Lu₃Au₃Sb₄ (space group I-43d), Hf substitutional on Lu, 1 in 12 by r²SCAN (remark: doubtful) => substitutional energy 2.05 eV
NbWSe₃Te (space group P3m1), neutral missing Te atom (site 2 of 2), 48-atom cell by HISS (remark: doubtful: the cells may differ in a second way, such as a distortion that only some of them made, so their differences needn't come from the stated change) => average DOS within approximately ±0.4 eV of the Fermi level 0.317 states/eV per atom